{"formula": "trigonal ordered Al0.5Ga0.5N", "sg": "P3m1", "case": "superlattice, 2/2 stacking", "xc": "PBE", "volume per atom [Å³ per atom]": 11}
{"formula": "SnS2", "case": "ultrathin sheet", "xc": "PBE+D3(BJ)", "EA [eV]": 5.2}